Simulation summary

Formula, Space group, Method, E_f [eV/atom]
Hf2N3Ru, #71, DFT-PBEsol, -1.14